Simulation summary

formula; symmetry; method; result
orthorhombic SrCaPt2Cd; Imm2; PBEsol; Debye temperature from elastic constants 213.7 K
tetragonal Na4GaBr5; I4/m; HSE06+BSE; "ground-state direct-exciton binding energy 1.210 eV; lowest bright exciton energy 2.610 eV; n(589 nm) with excitonic effects 2.345"